| formula | symmetry | system | method | remark | defect formation energy [eV] |
|---|---|---|---|---|---|
| Sc-Pd-Ag compound Sc2PdAg | P4/mmm | neutral Sc antisite on the Ag site (Sc_Ag), 32-site supercell, all Δμ = 0 relative to the elemental phases | r2SCAN | - | 1.19 |
| zirconium titanium selenide (Zr2TiSe6) | P-3m1 | neutral vacant Se site (Va_Se) (site 3 of 3), 36-site supercell, all Δμ = 0 relative to the elemental phases | MS1 | doubtful: it includes the strain energy of another functional's geometry | 3.29 |
| indium gallium aluminum nitride (InGa2Al4N7) | R3m | neutral vacant Al site (Va_Al) (site 4 of 4), 42-site supercell, all Δμ = 0 relative to the elemental phases | r2SCAN | - | 9.39 |
| lanthanum nickel silver phosphide (La2Ni4AgP3) | P-4m2 | neutral vacant La site (Va_La), 30-site supercell, all Δμ = 0 relative to the elemental phases | r2SCAN | doubtful: it includes the strain energy of another functional's geometry | 4.18 |
| trigonal BaSi2 | P-3m1 | neutral Au interstitial, 27-atom cell, Ba-rich | r2SCAN | - | 1.43 |
| HfPt3S2Se6 | Cm | neutral Se antisite on the S site (Se_S) (next to 1 Hf and 2 Pt), 24-site supercell, all Δμ = 0 relative to the elemental phases | optPBE-vdW | doubtful: it includes the strain energy of another functional's geometry | 0.38 |
| Fr2NaTlCl6 | Fm-3m | neutral Tl-on-Fr antisite, 40-atom cell, from the pure elements | HSE06 | doubtful: it includes the strain energy of another functional's geometry | 2.26 |
| ordered In0.75Al0.25As | I-42m | neutral vacant In site (Va_In) (site 1 of 2), 40-site supercell, all Δμ = 0 relative to the elemental phases | SevenNet-l3i5+D3(BJ) (machine-learned potential) | - | 1.71 |
| Au9AgIn2 | P4/mmm | neutral Au vacancy (site 4 of 4), 24-atom cell, from the pure elements | MACE-MPA-0 (machine-learned potential) | - | 0.34 |
| V5W11 | P4/mmm | neutral V vacancy (site 1 of 3), 32-atom cell, V-rich | PBEsol | - | 4.34 |
| CsNa2Bi | R-3m | neutral H interstitial, 32-atom cell, from the pure elements | r2SCAN+rVV10 | doubtful: it includes the strain energy of another functional's geometry | 0.81 |
| ikunolite (Bi4S3) | - | neutral Bi interstitial (Bi_i), 28-atom host supercell, Bi-rich regime | PET-MAD-S 1.6 (machine-learned potential) | doubtful: it includes the strain energy of another functional's geometry | 2.11 |
| Co-Ni compound Co4Ni3 | P6_3/m | neutral Ni antisite on the Co site (Ni_Co) (next to 7 Co and 5 Ni), 28-atom host supercell, Ni-rich regime | PBEsol | - | 0.02 |
| Fe-Pt-In compound FePt12In3 | P4/mmm | neutral Fe antisite on the Pt site (Fe_Pt) (site 4 of 5), 32-site supercell, all Δμ = 0 relative to the elemental phases | r2SCAN | - | 0.06 |
| Zr3Ni4Sb2As2 | Fmm2 | neutral Sb vacancy, 33-atom cell, from the pure elements | r2SCAN+rVV10 | doubtful: it includes the strain energy of another functional's geometry | 4.63 |
| Ti3SiO8 | Pm | neutral vacant Ti site (Va_Ti) (site 1 of 3), 24-site supercell, all Δμ = 0 relative to the elemental phases | r2SCAN | doubtful: it includes the strain energy of another functional's geometry | 15.29 |
| barium iridium germanide (Ba3Ir4Ge16) | Fmmm | neutral vacant Ge site (Va_Ge) (site 4 of 4), 46-site supercell, all Δμ = 0 relative to the elemental phases | r2SCAN+D3(BJ) | doubtful: it includes the strain energy of another functional's geometry | 1.51 |
| Cu-Zn-Al compound Cu3ZnAl2 | Imma | neutral vacant Cu site (Va_Cu) (14-fold site), 24-site supercell, all Δμ = 0 relative to the elemental phases | HSE06 | doubtful: it includes the strain energy of another functional's geometry | 0.22 |
| Cs2RuCl5Br | I4mm | neutral vacant Ru site (Va_Ru), 36-site supercell, all Δμ = 0 relative to the elemental phases | PET-OMat-S (machine-learned potential) | - | 3.29 |
| Zr-Co-Zn compound ZrCo2Zn | Fm-3m | neutral Co antisite on the Zr site (Co_Zr), 32-site supercell, all Δμ = 0 relative to the elemental phases | MACE-MPA-0 (machine-learned potential) | - | 1.58 |
| ordered Ta0.5Nb0.5C | P-6m2 | neutral N interstitial defect (N_i), 32-site supercell, all Δμ = 0 relative to the elemental phases | HSE06 | doubtful: it includes the strain energy of another functional's geometry | 1.77 |
| SrCu12 | C2/m | neutral Sr interstitial, 26-atom cell, Cu-rich | SevenNet-0 (machine-learned potential) | - | 4.14 |
| SnGeTe3 | P-31m | neutral Te antisite on the Sn site (Te_Sn), 30-site supercell, all Δμ = 0 relative to the elemental phases | r2SCAN+rVV10 | - | 1.02 |
| lanthanum platinum aluminum silicide (La2Pt4Al3Si) | P-4m2 | neutral La antisite on the Al site (La_Al) (5-fold site), 30-site supercell, all Δμ = 0 relative to the elemental phases | HSE06 | doubtful: it includes the strain energy of another functional's geometry | 1.82 |